HSE06 gives a Ta_Al center in wurtzite AlN (charge +1, spin 1/2, about Cs symmetry, nucleus: Al with 4 N at 1.87 to 1.91 Å, 3.03 Å from the atom with the most spin) (remark: the isotropic part lacks core polarization) an a_iso(²⁷Al) of 39.8 MHz and an axial part b of the aluminum-27 hyperfine interaction (A∥ = A_iso + 2b) of 1.14 MHz.